DFT results

La₉In₃C₂ (space group P3̄m1, trigonal) by PBEsol -> D(E) averaged from about 0.4 eV below to about 0.4 eV above EF 0.847 states/eV per atom
TiCr₂ (space group Fd3̄m, cubic), Sn_Ti center, on 1 of 8 sublattice sites by r²SCAN -> lattice constant a 6.840 Å, avg. dopant–NN distance (16 neighbors) 2.886 Å, volume change per atom 0.748 %
Pd3Pb2Se2 (space group R-3m), Ge substituting for Pb (6-fold site), 1 in 8 by rev-vdW-DF2 (remark: doubtful: it includes the strain energy of another functional's geometry) -> substitution energy E_sub 0.6 eV
MgPtPd₄(010) slab (space group Cmmm, orthorhombic), slab thickness = 5.8 Å by r2SCAN+SOC -> D(E) averaged from about 0.2 eV below to about 0.2 eV above EF 1.130 states/eV per atom
La₄CoTe₂ (space group I4/mmm, tetragonal) by PBEsol -> elastic stiffness constant C33 117.4 GPa, elastic stiffness constant C44 14.65 GPa, polycrystalline Poisson's ratio ν (Hill average) 0.315, polycrystalline longitudinal sound velocity 3.615 km/s, aggregate shear-wave velocity VS 1.880 km/s, ΘD (elastic) 202.9 K
SrMgPt₂Zn (space group I4̄m2, tetragonal), La_Sr center, on 1 of 5 sublattice sites by MS-B86bl -> D(E) averaged from about 0.4 eV below to about 0.4 eV above EF 0.382 states/eV per atom
Fe₃CoNi(110) slab (space group P4mm, tetragonal), slab thickness = 3.5 Å by vdW-DF-C09 -> D(E) averaged from about 0.2 eV below to about 0.2 eV above EF 1.182 states/eV per atom, largest on-site spin moment 2.927 μ_B
Zr₁₂In₃Ga (space group P4/mmm, tetragonal), Zr_In⁰ center (site 1 of 2), 32-atom supercell by PBEsol -> D(E) averaged from about 0.4 eV below to about 0.4 eV above EF 1.009 states/eV per atom